Task: estimate the r²SCAN + Kubo-Greenwood on PBEsol geometries result for indium atoms randomly occupying tungsten lattice sites in tungsten (space group Im-3m, no. 229) (3.0 per 100 lattice sites, atoms at rest, averaged over directions) (remark: spin-orbit coupling, which is left out, would probably raise it).
Answer: residual (zero-temperature) resistivity 30.9 μΩ cm and specific residual resistivity of the defects ρ0/c 10 μΩ cm per % of sites

Task: estimate the PBEsol + Kubo-Greenwood result for rhenium atoms randomly occupying iridium lattice sites in iridium (space group Fm-3m, no. 225) (12.0 per 100 lattice sites, atoms at rest, averaged over directions) (remark: spin-orbit coupling, which is left out, would probably raise it).
Answer: residual (zero-temperature) resistivity 14.5 μΩ cm and specific residual resistivity of the defects ρ0/c 1.2 μΩ cm per % of sites

Q: What does r²SCAN + Kubo-Greenwood on PBEsol geometries give for randomly placed Mn atoms on Ru sites in Ru (space group P63/mmc) (3.1 per 100 lattice sites, begun with parallel moments, atoms at rest, averaged over directions, two spin channels in parallel) (remark: spin mixing could raise it; functionals differ widely on it; some moments ended antiparallel, which may not be the lowest order; this functional tends to overestimate metals' moments)?
A: The residual (zero-temperature) resistivity is 7.2 μΩ cm and the specific residual resistivity of the defects ρ0/c is 2.3 μΩ cm per % of sites.

Q: What does r²SCAN + Kubo-Greenwood on PBEsol geometries give for magnesium atoms randomly occupying aluminum lattice sites in aluminum (space group Fm-3m, no. 225) (5.8 per 100 lattice sites, atoms at rest, averaged over directions)?
A: The residual (zero-temperature) resistivity is 2.4 μΩ cm and the specific residual resistivity of the defects ρ0/c is 0.42 μΩ cm per % of sites.

Q: What does r²SCAN + Kubo-Greenwood on PBEsol geometries give for fluorine atoms randomly occupying nickel lattice sites in nickel monoaluminide (space group Pm-3m, no. 221) (6.1 per 100 lattice sites, or 12% of the Ni sites, atoms at rest, averaged over directions) (remark: many defects may have changed form on relaxing)?
A: The residual (zero-temperature) resistivity is 62.9 μΩ cm and the specific residual resistivity of the defects ρ0/c is 10 μΩ cm per % of sites.